Computed values

1. Al$_3$GaBSb$_5$ in R3m: PBEsol (remark: without LO-TO splitting) highest Γ-point phonon frequency 549 cm⁻¹
2. Al$_2$ScB$_2$N$_5$ in Imm2: PBEsol (remark: without LO-TO splitting) highest Γ-point phonon frequency 925 cm⁻¹
3. W5TaAl2 in P-4m2: PET-OMAD-S (machine-learned potential) (remark: without LO-TO splitting) highest Γ-point phonon frequency 335 cm⁻¹
4. PdFe$_3$O in Pm-3m: PBEsol (remark: without LO-TO splitting) highest Γ-point phonon frequency 592 cm⁻¹
5. In$_2$TeS in Pmn2$_1$, +2% [001] uniaxial strain, lateral dimensions fixed: r2SCAN (remark: without LO-TO splitting) highest Γ-point phonon frequency 296 cm⁻¹
6. B$_6$Ge in R-3m: PBEsol (remark: without LO-TO splitting) highest Γ-point phonon frequency 976 cm⁻¹
7. GaInSe$_2$I$_2$ in Cm, (010) in-plane biaxial strain of -1.5%: LDA (remark: without LO-TO splitting) highest Γ-point phonon frequency 259 cm⁻¹
8. TiNi2Cu in I-4m2: SevenNet-l3i5 (machine-learned potential) (remark: without LO-TO splitting) highest Γ-point phonon frequency 286 cm⁻¹
9. C49 TiSi$_2$ in Cmcm: PBEsol (remark: without LO-TO splitting) highest Γ-point phonon frequency 466 cm⁻¹
10. Cs2KMoCl6 in Fm-3m: MACE-MPA-0 (machine-learned potential) (remark: without LO-TO splitting) highest Γ-point phonon frequency 289 cm⁻¹
11. fluorite-type SrCl$_2$: MACE-MPA-0+D3(BJ) (machine-learned potential) (remark: without LO-TO splitting) highest Γ-point phonon frequency 182 cm⁻¹
12. YFClI in R3m: SevenNet-l3i5+D3(BJ) (machine-learned potential) (remark: without LO-TO splitting) highest Γ-point phonon frequency 306 cm⁻¹
13. GaTi$_2$C in R3m: PET-OMat-S (machine-learned potential) (remark: without LO-TO splitting) highest Γ-point phonon frequency 642 cm⁻¹
14. ZnHg$_4$S$_5$ in I-4m2: PBEsol (remark: without LO-TO splitting) highest Γ-point phonon frequency 281 cm⁻¹
15. VTi$_2$Si$_2$ in P4/mbm, uniaxial [110] strain of -1%: HSE06 (remark: without LO-TO splitting) highest Γ-point phonon frequency 513 cm⁻¹
16. Ca2CdZnTe2Se2 in Pmm2: PBEsol (remark: without LO-TO splitting) highest Γ-point phonon frequency 226 cm⁻¹
17. LiScO$_2$ in P6$_3$/mmc: rigid-ion Morse (force field) (remark: without LO-TO splitting) highest Γ-point phonon frequency 1053 cm⁻¹
18. Sn$_3$Cu$_2$Sc$_3$ in P-62m: PBEsol (remark: without LO-TO splitting) highest Γ-point phonon frequency 218 cm⁻¹
19. ZnIrBa$_2$N in P4/mmm: LDA (remark: without LO-TO splitting) highest Γ-point phonon frequency 878 cm⁻¹
20. W3MoS5Se3 in P3m1, -0.8% uniaxial strain along [11-20]: rVV10 (remark: without LO-TO splitting) highest Γ-point phonon frequency 438 cm⁻¹
21. In$_2$Cd$_3$O$_6$ in R3m: SevenNet-l3i5 (machine-learned potential) (remark: without LO-TO splitting) highest Γ-point phonon frequency 527 cm⁻¹
22. V3PtN in Pm-3m: HSE06 (remark: without LO-TO splitting) highest Γ-point phonon frequency 740 cm⁻¹
23. RuTi$_3$CN$_3$ in P4mm: PET-MAD-S 1.6 (machine-learned potential) (remark: without LO-TO splitting) highest Γ-point phonon frequency 681 cm⁻¹
24. Pt$_3$YP in I4mm: PBEsol (remark: without LO-TO splitting) highest Γ-point phonon frequency 462 cm⁻¹